Simulation summary

We ran PET-OMat-S (machine-learned potential) on InNiPdMn (space group F-43m) and found that its energy of formation is -0.2 eV per atom.